DFT results

We ran HSE06 on Ba3Ge2Si2Se (Pnma, No. 62) and found that its calculated band gap is 1.7 eV.
We ran r²SCAN+rVV10 on ZnSb2F8 (C2/m) and found that its calculated band gap is 4.8 eV.